Crystal  Space group  Theory  Result
BaMoPO6  P-31c  r2SCAN  direction-averaged hole mass m_h (harmonic mean) 2.606 mₑ; maximum site-projected spin moment 0.838 Bohr magnetons
TlCs₃F₄  No. 160  r2SCAN  cell volume per atom 26.3 Å³ per atom
Pb3ZnSe4  P-43m  mBJ  onset energy of strong light absorption (abs. coeff. 10/μm) 2.374 eV; optical reflectivity at a wavelength of 589 nm 26.24 %; index of refraction n for 589 nm light 3.100; extinction coefficient at 589 nm 0.015; index of refraction n for 193 nm light 1.308; extinction coefficient at 193 nm 1.547
PtCoW₂  No. 47  MACE-MPA-0 (machine-learned potential)  minimum optical phonon frequency ω_min at the Γ point (imaginary modes negative) 82.87 cm⁻¹